Crystal, System, Theory, Remark, Result
In2O3 (Ia-3) with Pb on 3.12% of the In sites (9.5×10²⁰ cm⁻³), "periodic array of neutral dopants, site beside 6 O, at the undoped r2SCAN lattice, site symmetry 2", r2SCAN, "not checked against measurements; another form is close in energy, and other methods may prefer it", mean bond distance between the lead atom and its first neighbours 2.248 Å; minimum nearest-neighbour distance of Pb 2.189 Å; longest bond length around Pb 2.293 Å; shift of Pb away from its nominal lattice site 0.02 Å; avg. NN bond length of the replaced host atom (undoped) 2.189 Å; mean linear strain ε_lin if the fixed-cell constraint were released 0.258 %
short-circuited HfN(111)/ZnO(0001)/HfN(111) capacitor with a wurtzite film and N-terminated electrodes, "8 cation planes thick, rock-salt HfN strained to fit the film, abrupt single-domain model", RPBE on r2SCAN+rVV10 geometries, "the same calculation in r2SCAN+rVV10 missed its lab check; an electrode reconstructed; sensitive to the k-mesh; carriers spilled into the film in r2SCAN+rVV10, so barriers and fields reflect a pinned band edge, not the interface; includes any change in the interface's bonding", Φn(P away from electrode) − Φn(P toward electrode) -0.87 eV
H3O⁺-assisted cleavage of the Si–N bond of Si(NH2)3-N(SiH3)2 (a Si3N4 model cluster) by H3PO4 in water, "3 further explicit waters, etchant at 1 mol/L, its parts already together, associative path", r2SCAN-D4/SMD//B3LYP-D4, this method missed its lab check, "Gibbs energy change ΔG for forming the prereaction complex from the separated reactants at 25 °C -28.9 kJ/mol; G(TS1) − G(separated reactants) for Si–O formation at 25 °C -10.9 kJ/mol; Gibbs free energy of the first intermediate (adduct) relative to the separated reactants at 25 °C -90.8 kJ/mol; ΔG of the second intermediate vs. separated reactants (adduct, 25 °C) -72.7 kJ/mol; ΔG(isolated reactants → TS3) at 25 °C with the Si-O bond forming in TS3 -63.5 kJ/mol"
perovskite PbTiO3, "(111) film at +2% biaxial strain, space group Cm, pseudocubic axes a ≤ b ≤ c", LDA, "not checked against measurements; the cell is polar, so this may be a frozen ferroelectric's response", polarization P from ionic displacements and formal charges 48.6 μC/cm²